monoclinic InGa5P5As [Cm, #8], Sn at the P position (site 5 of 5), 1 of 15 replaced; HSE (remark: doubtful: it includes the strain energy of another functional's geometry); energy of substitution: 1.93 eV
cubic RuIr7 intermetallic [Fm-3m, #225], Pt at the Ir position (next to 12 Ir), 1 of 28 replaced; GGA-PBEsol; energy of substitution: 0.22 eV
hexagonal Zr5Sn3Si (zirconium tin silicide) [P63/mcm, #193], Sb at the Sn position, 1 of 12 replaced; GGA-PBEsol; energy of substitution: -0.47 eV
YB6 [Pm-3m], Br substituting for B, 1 in 24; SevenNet-0 (machine-learned potential); energy of substitution: 3.04 eV
CdSe [Pmmn], As substituting for Se (site 1 of 2), 1 in 12; GGA-PBEsol; energy of substitution: 1.90 eV
ε-FeSi [P213], Sn substituting for Fe, 1 in 16; BLYP (remark: doubtful: it includes the strain energy of another functional's geometry); energy of substitution: 3.90 eV
C11b Cr2Al [I4/mmm], V substituting for Al, 1 in 9; rev-vdW-DF2 (remark: doubtful: it includes the strain energy of another functional's geometry); energy of substitution: 0.15 eV
TiCrN2 [P-3m1], Mn substituting for Cr (site 1 of 2), 1 in 12; TM (remark: not the ground state; doubtful: it includes the strain energy of another functional's geometry); energy of substitution: 0.66 eV
tetragonal V5RuGe2 (vanadium ruthenium germanide) [P-4m2, #115], Cu at the Ru position, 1 of 4 replaced; GGA-PBEsol; energy of substitution: 1.93 eV
C54 TiSi2 [Fddd, #70], Mo at the Si position, 1 of 24 replaced; PET-OMat-S (machine-learned potential); energy of substitution: 1.40 eV
In4Ga4SSe7 [Cm], Sn substituting for Ga (site 1 of 4), 1 in 8; rVV10; energy of substitution: 1.08 eV
tetragonal LaScP (lanthanum scandium phosphide) [I4/mmm, #139], Y at the Sc position, 1 of 10 replaced; GGA-PBEsol; energy of substitution: 0.38 eV
rock-salt ScN [Fm-3m, #225], Nb at the Sc position, 1 of 16 replaced; HSE; energy of substitution: 1.54 eV
monoclinic Ag2In2STe3 [C2, #5], As at the S position, 1 of 4 replaced; vdW-DF3-opt1 (remark: doubtful: it includes the strain energy of another functional's geometry); energy of substitution: 1.40 eV
orthorhombic MgZnS2 (magnesium zinc sulfide) [Pmn21, #31], Cd at the Zn position, 1 of 16 replaced; HSE (remark: doubtful: it includes the strain energy of another functional's geometry); energy of substitution: 0.40 eV
Fe4Pt [I4/m], Zn substituting for Pt, 1 in 5; GGA-PBEsol; energy of substitution: 0.34 eV
rhombohedral Bi2Sb2Te3 [R-3m, #166], Pb at the Bi position, 1 of 8 replaced; SCAN (remark: doubtful: it includes the strain energy of another functional's geometry); energy of substitution: 0.24 eV
tetragonal VPd8 intermetallic [I4/mmm, #139], Zn at the Pd position (next to 10 Pd and 2 V), 1 of 24 replaced; GGA-PBEsol; energy of substitution: -0.96 eV
TiRhCo2 [P4/mmm], Au substituting for Rh, 1 in 8; GGA-PBEsol; energy of substitution: 0.45 eV
monoclinic CsHPtF6 [C2, #5], Sb at the Pt position, 1 of 4 replaced; GGA-PBEsol; energy of substitution: -3.42 eV
Hg2Zn3SeTe4 [Cm], Sb substituting for Te (site 3 of 4), 1 in 12; r²SCAN; energy of substitution: 1.30 eV
tetragonal Ba2Au2Al6Si3 (barium gold aluminum silicide) [I4mm, #107], Cd at the Al position (next to 1 Al and 4 Au), 1 of 12 replaced; GGA-PBEsol; energy of substitution: 0.58 eV
tetragonal BaCuAlSi2 (barium copper aluminum silicide) [I-4m2, #119], Zn at the Si position, 1 of 10 replaced; r²SCAN; energy of substitution: 0.04 eV
tetragonal LaTiAlGe2 (lanthanum titanium aluminum germanide) [I-4m2, #119], vanadium at the Ti position, 1 of 5 replaced; r2SCAN+D3(BJ)-ATM (remark: doubtful: it includes the strain energy of another functional's geometry); energy of substitution: 0.64 eV